DFT results

| Formula | Space group | System | Method | Remark | Conduction band minimum below the vacuum level [eV] |
|---|---|---|---|---|---|
| ScSe2 | P-1 | sheet, 2 layers | r2SCAN+D3(BJ) | - | 4.74 |
| Sr5Sn2 | C2/c | (001) surface, 8.4 Å film | HSE | doubtful: this k-mesh is coarse for a metal | 2.69 |
| In2Ca2S5 | No. 164 | isolated sheet, 1-layer-thick film | mTASK | - | 3.55 |
| Cs2MgCl4 | I4/mmm | (100) surface, 10.1 Å film | TPSS | - | 1.18 |
| InAl3As3Sb | Cm | (010) surface, 4.2 Å film | mBEEF | - | 3.75 |
| ScAgF4 | P21/c | (110) surface, 9.7 Å film | HSE | - | 3.40 |
| CuBaBSe3 (100) | No. 12 | 15.4-Å-thick slab | HSE | doubtful: the cells may differ in a second way, such as a distortion that only some of them made, so their differences needn't come from the stated change | 3.10 |
| Cs2Ga2As2O | - | (110) film, about 8 Å thick (on the ordered crystal's own axes), with Rb for the outermost Cs | r²SCAN | - | 1.77 |
| ordered Ga0.25Al0.75As0.5Sb0.5 (11-20) | No. 156 | 4.2-Å-thick slab | MS1 | - | 3.69 |
| Y2CN2O2 (11-20) | No. 164 | 7.4-Å-thick slab | r²SCAN | - | 1.25 |
| NbK2FrO4 (100) | No. 121 | 6.5-Å-thick slab | r²SCAN | - | 1.67 |
| Mg3BN3 (110) | No. 123 | 8.7-Å-thick slab | BLYP | - | 2.85 |
| MnNaRb2O4 (010) | No. 11 | 11.9-Å-thick slab | HSE | - | 1.81 |
| CdK2GeSe4 | - | slab cut parallel to the (100) plane, approximately 8 Å thick, indexed in the ordered unit cell, with S on the outermost Se sites | PBEsol+D3(BJ) | - | 3.68 |
| ordered Mg0.5Cd0.5O (100) | No. 59 | 9.4-Å-thick slab | r²SCAN | - | 4.04 |
| AuBa2P | - | slab cut parallel to the (110) plane, thickness t ≈ 8 Å (ordered-cell indices) | HISS | - | 2.41 |
| AcHO2 | P21 | (100) surface, 4.2 Å film | HSE | - | 1.19 |
| BiCaS2Cl (100) | No. 12 | 13.2-Å-thick slab | WC | - | 4.17 |
| Zr2N2O (010) | No. 12 | 4.3-Å-thick slab | HSE | - | 1.89 |
| AgLaSrSe3 (001) | No. 11 | 9.7-Å-thick slab | HSE | - | 3.23 |
| MnTeMoO6 | - | isolated sheet | optPBE-vdW | - | 5.04 |
| BiAuBaSe3 (010) | No. 11 | 4.2-Å-thick slab | GGA-PBEsol | doubtful: the cells may differ in a second way, such as a distortion that only some of them made, so their differences needn't come from the stated change | 3.31 |
| In5NP4 | R3m | (11-20) surface, 6.1 Å film | GGA-PBEsol | - | 4.45 |
| PtVSe4 | - | P_Se (site 3 of 4) in a sheet, P doping level: 12.5% | r²SCAN | - | 4.87 |